ScHfAu4 [P4/mmm]
functional: PET-OMAD-S (machine-learned potential)
formation energy: -0.74 eV atom⁻¹

Nb₃MoCo₈ [Cm, monoclinic]
functional: SOGGA
near-Fermi-level density of states (DOS, window half-width ≈ 0.4 eV): 1.514 states/eV per atom